Calculated properties

[rSCAN] Mg3ZnO4 (Imm2, #44), +2% [100] uniaxial strain: electron effective mass = 0.33 electron masses
[DFT-r2SCAN] Sr3HfTi2O9 (P4/mmm, #123): electron effective mass = 0.68 electron masses
[SCAN] Ga2AlPAs2 (P3m1, #156), -0.75% biaxial strain parallel to (11-20): electron effective mass = 0.09 electron masses
[DFT-r2SCAN] Al5InTe3Se3, 2D sheet, isotropic in-plane strain of +4%: electron effective mass = 0.23 electron masses